First-principles data

compound  symmetry  case  observed  functional  remark  result
BAl2N3  #71  -  -  PBE+D3(BJ)  -  hole mass (harmonic mean over directions) 0.591 m_e
Bi5SbSeTe8  -  2D form, +0.75% uniaxial strain along the shortest lattice vector  -  PBE0@PBE  -  calculated smallest direct gap 2.056 eV
BiPtY  #216  -  -  DFT-PBEsol  -  volume 24.5 Å³/atom
Ir3La7  #186  -  -  optB86b-vdW  doubtful: it includes the strain energy of another functional's geometry  formation energy -0.58 eV/atom
SiC  #186  (0001) biaxial strain, ε = +1.6%  unstrained SiC (6H, P63mc): hole mass = 1 m_e  MS2  -  hole mass (harmonic mean over directions) 0.531 m_e
Sr2VPtO6  P4/mmm  -  -  DFT (LDA)  doubtful: it includes the strain energy of another functional's geometry  formation energy -2.42 eV/atom
Heusler LuCu2In  Fm-3m  at 10 GPa  -  DFT-PBE  without LO-TO splitting  highest zone-center phonon 182 cm-1
SnZnN2  #160  -  -  rev-vdW-DF2  -  lowest optical phonon at the zone centre (negative if imaginary) 86.79 cm⁻¹
In4Se3S  #156  -  -  PBE+D3(BJ)  -  bulk modulus 28 GPa
beta-AlCo  -  -  Young's modulus = 300 GPa (B2, 250 K)  MACE-MPA-0 (machine-learned potential)  -  shear modulus (Hill average) 116.0 GPa; Young's modulus (Hill average) 289.1 GPa; elastic constant C11 307.1 GPa; elastic constant C12 130.9 GPa; elastic constant C44 139.5 GPa; Poisson's ratio (Hill average) 0.246
Ge2SeTe  -  2D form, uniaxially strained in-plane by +2%, normal to a shortest lattice vector, remaining dimensions unchanged  -  PBE0@PBE  -  ionization potential 4.80 eV
WNi2Al  Fm-3m  at 4 GPa  -  DFT-PBEsol  -  lattice constant a 5.817 Å; density 11.08 g/cm³; mean distance to the nearest neighbour 2.519 Å; shortest distance from W to its first shell of neighbours 2.519 Å; longest distance from W to its first shell of neighbours 2.519 Å; change in volume -1.650 %